First-principles data

crystal & space group & theory & E_onset (direct absorption, α = 1/μm) [eV] & calculated absorption threshold measured from the band-gap energy [eV] & E_onset (direct absorption, α = 10/μm) [eV] & coefficient of direct absorption for 589 nm light [per μm] & ideal solar cell efficiency for a 0.5 μm thick absorber with direct absorption only [%] \\
\hline
Ca4Ni3CoSi8O24 & P2 & r2SCAN+U shifted to the HSE06 gap & 5.25 & 0.38 & 6.94 & 0.00 & 0.0 \\